Within r²SCAN, the F-vacancy pair (F_O–Vac_O) in rutile SnO2 (space group P4_2/mnm, #136) (charge state +1) (remark: such values missed their lab check, which had only other elements) is found to have an initial-state Sn 3d binding-energy shift from the perfect crystal (mean over 2 atoms 1.6 Å from the defect's centre) of 0.72 eV, an initial-state Sn 3d binding-energy shift from the perfect crystal (one atom 3.5 Å from the defect's centre) of 0.43 eV and an initial-state Sn 3d binding-energy shift from the perfect crystal (one atom 3.6 Å from the defect's centre) of 0.81 eV.